r²SCAN run on LiNaS4Ti2 [P21/m, no. 11], superlattice, 2/2 stacking finished: volumetric mass density = 3.088 g cm⁻³, mean distance to the closest neighbouring atom = 2.498 Å, cell parameter a = 6.509 Å, cell length b = 3.479 Å, lattice parameter c = 12.06 Å, β (conventional cell) = 90.20 deg
GGA-PBEsol run on InMgZr2 [P4/mmm, no. 123] finished: atomic volume = 21.1 A^3/atom
r2SCAN+rVV10 run on HfPdNiAl [F-43m] finished: calculated electronic band gap = 0.00 eV
optPBE-vdW run on BC2MoW [Pmm2, no. 25], superlattice, 2/2 stacking finished: ΔEf = 0.33 eV per atom
BLYP run on GeMg2N4Si [I-4, no. 82] (remark: doubtful) finished: orientationally averaged effective hole mass (harmonic average) = 1.452 m_e
LDA run on AgBrGa2S3 [Cm, no. 8] (remark: doubtful: it includes the strain energy of another functional's geometry) finished: ΔEf = -0.68 eV per atom
SevenNet-l3i5 (machine-learned potential) run on Fe2Co2Ni3Pd3 [Pm], 1 + 1 superlattice finished: bulk modulus B = 148 GPa
r²SCAN run on ZrHfCrSe [Pmma], 2 + 2 superlattice finished: volumetric mass density = 8.747 g cm⁻³, mean distance to the closest neighbouring atom = 2.710 Å, cell parameter a = 8.646 Å, cell length b = 3.511 Å, lattice parameter c = 10.02 Å, Hf–neighbour distance averaged over the 10 closest atoms = 2.979 Å